Cd<sub>4</sub>HgZnS<sub>6</sub> (Cm, no. 8), P = 3 GPa
functional: DFT (PBE)
longest Hg bond length in the first coordination shell: 2.544 Å
volumetric change: -4.756 %